Calculated properties

When a hydrogen–gallium defect pair (H_i–Ga_Sn) in rutile SnO2 (charge +1, spin 1/2, about C1 symmetry, nucleus: Sn with 6 O at 2.06 to 2.07 Å, 4.77 Å from the atom with the most spin) is calculated with PBEsol on HSE06 geometries (remark: the isotropic part lacks core polarization), the ¹¹⁹Sn isotropic hyperfine parameter is 27.1 MHz and the axial component b of the tin-119 hyperfine tensor (A∥ = A_iso + 2b) is -0.20 MHz.